Computed values

tetragonal CuRu<sub>3</sub> (P4/mmm, no. 123) | PBEsol | Debye temperature from elastic wave velocities 487.2 K